First-principles data

According to DFT (r2SCAN), Ca2TiIr3 (P63/mmc) has an absolute value of eQV_zz/h at the titanium nucleus of 44.0 MHz and a highest nuclear quadrupole resonance frequency of titanium of 9.43 MHz.

At the DFT (r2SCAN) level, ZnBeSe2 (R3m) shows a ΔE_hull of 42 meV atom⁻¹, a cohesive energy of 3.43 eV atom⁻¹ and a ρ of 4.83 g/cm³.